Simulation summary

Calculations on tetragonal Zr2NbRu5Si2 (P4/mbm) with r2SCAN meta-GGA yield a 3p orbital population per Si atom (occupied states) of 2.7 and a centroid of the occupied Si 3p PDOS (E_F = 0) of -4.87 eV.
Calculations on orthorhombic Ti2NbIr5 (Pbam) with r2SCAN meta-GGA yield a Re ε_r at 633 nm wavelength of 8.3 and an imaginary part of the relative permittivity at 633 nm of 31.